1. In₂NP [No. 160], at a pressure of 8 GPa: HSE06 hybrid DFT calculated band gap 0.00 eV
2. FeSbO4 [I41md], -2.4% biaxial strain in the (001) plane: r2SCAN meta-GGA energy relative to the unstrained cell 14.14 meV/atom, mean in-plane stress, positive in tension -8.820 GPa